Task: estimate the PET-OMat-S (machine-learned potential) result for ordered Sn1.5Ge1.5N4 (space group No. 146) (-1.6% equibiaxial strain in (0001)).
Answer: volume 13.3 Å³/atom

Task: estimate the RPBE result for a sheet of GaS.
Answer: electron affinity 3.67 eV